gallium monophosphide [F$\bar{4}$3m, No. 216], substitutional Cu on the Ga site at the Ga core of a Lomer dislocation, Burgers vector 1/2⟨110⟩, line along ⟨110⟩, glide plane (001), core structure: 5/7 ring, one defect per 15.4 Å of line; r2SCAN (remark: the crystal between the cell's cores is strongly sheared); distance from Cu to its nearest atom (at the core, charge -1) 2.26 Å; Löwdin charge of Cu (at the core, charge -1) 0.83 e; Hirshfeld moment of Cu (at the core, charge -1) 0.24 μB; distance of its best site from the core's centre (charge -1) 8.8 Å; excess Voronoi volume of its best site in the clean core (charge -1) 1.3 %